According to rev-vdW-DF2, an adlayer of NO on Mo(321) (1.11 nm² cell) has an electron work function at a surface coverage of 16.2 nm⁻² of 6.61 eV and a mean Bader partial charge summed over each adsorbate, at 16.2 adsorbates per square nanometer of -0.71 e.

According to rev-vdW-DF2//r²SCAN+rVV10, Cu(100) + 15.8 H/nm² (adsorbed on the bare surface) (1.01 nm² surface cell) (remark: a rebuilt layer, which a real surface needn't reach; r2SCAN+rVV10 missed its lab check on level shifts) has an electronic work function of 4.89 eV and a work function change upon surface modification of 0.13 eV.

According to rev-vdW-DF2, Al(CH3)-covered Rh(111) (surface cell area 1.01 nm²) has an electron work function at a surface coverage of 1.0 nm⁻² of 5.08 eV, a mean Bader partial charge summed over each adsorbate, at 1.0 adsorbates per square nanometer of 1.25 e, an electron work function at a surface coverage of 4.0 nm⁻² of 4.67 eV, a mean Bader partial charge summed over each adsorbate, at 4.0 adsorbates per square nanometer of 1.25 e, an electron work function at a surface coverage of 6.0 nm⁻² of 4.56 eV and a mean Bader partial charge summed over each adsorbate, at 6.0 adsorbates per square nanometer of 1.24 e.

At the r²SCAN+rVV10 level, pseudomorphic palladium on iridium (110) (1 ML) shows an electronic work function (EWF) of 4.80 eV, a nearest-neighbour distance between first-layer atoms and substrate Ir atoms of 2.69 Å, a first-layer Bader charge per atom of -0.02 e, a magnitude of the topmost atomic layer's Hirshfeld magnetic moment per atom (spin only) of 0.02 μ_B and a top-layer εd relative to EF of -2.27 eV.

According to r²SCAN+rVV10, W(110) + 14.2 F/nm² (adsorbed on the bare surface) (0.85 nm² surface cell) (remark: this method missed its lab check on level shifts) has an electronic work function of 5.53 eV and a work function change upon surface modification of 0.59 eV.

At the rev-vdW-DF2//r²SCAN+rVV10 level, Au(100) + 17.8 Br/nm² (adsorbed on the bare surface) (1.34 nm² surface cell) (remark: a rebuilt layer, which a real surface needn't reach; r2SCAN+rVV10 missed its lab check on level shifts) shows an electronic work function of 6.25 eV and a work function change upon surface modification of 0.95 eV.

At the r2SCAN meta-GGA level, an isolated 1.83 nm thick (110) slab of cubic Al [#225] (13 ML thick) (remark: this method missed its lab check on elements' work functions) shows a workfunction ϕ of 4.11 eV.

According to rev-vdW-DF2, CO adlayer on Al-terminated RuAl(100) (surface cell area 1.07 nm²) has an electron work function at a surface coverage of 11.2 nm⁻² of 5.19 eV, a mean Bader partial charge summed over each adsorbate, at 11.2 adsorbates per square nanometer of -0.46 e, an electron work function at a surface coverage of 13.0 nm⁻² of 5.27 eV, a mean Bader partial charge summed over each adsorbate, at 13.0 adsorbates per square nanometer of -0.49 e, an electron work function at a surface coverage of 14.9 nm⁻² of 5.35 eV and a mean Bader partial charge summed over each adsorbate, at 14.9 adsorbates per square nanometer of -0.51 e.

At the r²SCAN+rVV10 level, single-atom Ir on a suspended graphene sheet with a 4O-substituted divacancy rim (relaxed adsorbed position, 70 atoms per periodic cell of the sheet) shows a work function on the side with the atom of 4.03 eV.

According to r2SCAN meta-GGA, a free-standing 1.84 nm diameter [100] nanowire of RhAl [Pm-3m] (60 atoms per repeat, as Al30Rh30) (remark: this method missed its lab check on elements' work functions) has a workfunction ϕ of 4.18 eV.

According to rev-vdW-DF2, IrAl(110) slab with Al/Ir termination and a NO adsorbate layer (surface cell area 1.02 nm²) has an electron work function at a surface coverage of 1.0 nm⁻² of 5.04 eV, a mean Bader partial charge summed over each adsorbate, at 1.0 adsorbates per square nanometer of -0.27 e, an electron work function at a surface coverage of 3.9 nm⁻² of 5.16 eV, a mean Bader partial charge summed over each adsorbate, at 3.9 adsorbates per square nanometer of -0.94 e, an electron work function at a surface coverage of 5.9 nm⁻² of 5.31 eV and a mean Bader partial charge summed over each adsorbate, at 5.9 adsorbates per square nanometer of -0.91 e.

At the rev-vdW-DF2 level, an adlayer of Cp on N-terminated ε-TaN(10-11) (surface cell area 1.96 nm²) shows an electron work function at a surface coverage of 3.6 nm⁻² of 3.06 eV and a mean Bader partial charge summed over each adsorbate, at 3.6 adsorbates per square nanometer of -0.54 e.

At the rev-vdW-DF2 level, an adlayer of CN on the Si-terminated (011) surface of MnP-type RhSi (lattice parameters b < a < c) (surface cell area 1.58 nm²) shows an electron work function at a surface coverage of 10.1 nm⁻² of 8.72 eV and a mean Bader partial charge summed over each adsorbate, at 10.1 adsorbates per square nanometer of -0.67 e.

At the r2SCAN meta-GGA level, a free-standing 0.99 nm diameter [111] nanowire of Nb [Im-3m] (12 atoms per repeat) (remark: this method missed its lab check on elements' work functions; the relaxation wasn't fully converged; magnetic here, unlike the bulk, perhaps spuriously) shows a workfunction ϕ of 4.05 eV.

At the rev-vdW-DF2 level, an adlayer of acac on Ir(111) (1.03 nm² cell, acac: acetylacetonate) shows an electron work function at a surface coverage of 3.9 nm⁻² of 3.44 eV and a mean Bader partial charge summed over each adsorbate, at 3.9 adsorbates per square nanometer of -0.64 e.

At the rev-vdW-DF2 level, an adlayer of Cp on Si-terminated NbSi2(10-12) (1.53 nm² cell) (remark: the surface itself rearranges) shows an electron work function at a surface coverage of 5.2 nm⁻² of 4.04 eV, a mean Bader partial charge summed over each adsorbate, at 5.2 adsorbates per square nanometer of -0.74 e, an electron work function at a surface coverage of 5.9 nm⁻² of 3.95 eV and a mean Bader partial charge summed over each adsorbate, at 5.9 adsorbates per square nanometer of -0.85 e.

According to r²SCAN+rVV10, single Bi atom on free-standing graphene with a C monovacancy (relaxed adsorbed position, 71 atoms per periodic cell of the sheet) has a work function on the side with the atom of 4.12 eV.

At the r2SCAN meta-GGA level, an isolated 0.69 nm thick (100) slab of tetragonal NbAs [#109] (slab of 4 atomic layers, ordered H adlayer (2.4 atoms/nm²) on the top surface) (remark: this method missed its lab check on elements' work functions) shows a WF (avg. of top and bottom faces) of 4.55 eV.

According to rev-vdW-DF2, CoAl(110) slab with Al/Co termination and an OH adsorbate layer (surface cell area 0.91 nm²) (remark: the surface itself rearranges) has an electron work function at a surface coverage of 17.6 nm⁻² of 2.90 eV and a mean Bader partial charge summed over each adsorbate, at 17.6 adsorbates per square nanometer of -0.83 e.

According to r²SCAN+rVV10, a pseudomorphic Pd film on the bare W-terminated WC(0001) surface (2 monolayers) has an electronic work function (EWF) of 5.30 eV, a nearest-neighbour distance between first-layer atoms and substrate W atoms of 2.68 Å, a first-layer Bader charge per atom of -0.30 e, a magnitude of the topmost atomic layer's Hirshfeld magnetic moment per atom (spin only) of 0.00 μ_B and a top-layer εd relative to EF of -1.52 eV.

According to r2SCAN meta-GGA, an isolated 1.98 nm thick (110) slab of tetragonal CuAl2 [#140] (atomic layers: 19, termination: Al on Cu (both surfaces), as-cut outer layer spacing: 0.77 Å) (remark: this method missed its lab check on elements' work functions) has a workfunction ϕ of 4.40 eV.

At the r2SCAN meta-GGA level, an isolated 0.22 nm thick (100) slab of cubic CoSi [#198] (4 atomic layers, both surfaces Co/Si-terminated and cleaved 0.87 Å above the next Co/Si layer) (remark: this method missed its lab check on elements' work functions; the relaxation wasn't fully converged; magnetic here, unlike the bulk, perhaps spuriously) shows a workfunction ϕ of 4.50 eV.

At the RPBE on rescaled r²SCAN geometries level, an isolated 0.62 nm thick (010) slab of orthorhombic TiSi2 [#70] (a < b < c, 9 atomic layers thick, both surfaces Si-terminated and cut 0.72 Å above the next Ti layer, ordered Cl adlayer of 4.9 atoms/nm² on the top surface) (remark: this method missed its lab check on elements' work functions) shows a WF (avg. of top and bottom faces) of 4.74 eV.

At the r²SCAN+rVV10 level, pseudomorphic ruthenium on tantalum (100) (2 monolayers) shows an electronic work function (EWF) of 4.81 eV, a nearest-neighbour distance between first-layer atoms and substrate Ta atoms of 2.79 Å, a first-layer Bader charge per atom of -0.48 e, a magnitude of the topmost atomic layer's Hirshfeld magnetic moment per atom (spin only) of 0.00 μ_B and a top-layer εd relative to EF of -1.43 eV.